Simulation summary

LAK on r²SCAN geometries predicts that an H atom (neighbours In at 1.89 Å (which has 5 O), In at 1.90 Å (5 O); nearest O at 2.68 and 2.73 Å) at interstitial H (charge -1; as H on metal; nearest metals In at 1.9 Å, In at 1.9 Å, Ga at 2.8 Å, Ga at 2.8 Å and Zn at 3.2 Å) in InGaZnO4 (amorphous) (remark: such values missed their lab check, which had only other elements; a learned potential made the glass; usually not the lowest form at this charge; includes a lasting rearrangement of the glass) has a ²H QCC (C_Q) of 0.071 MHz and an EFG tensor asymmetry of 0.15.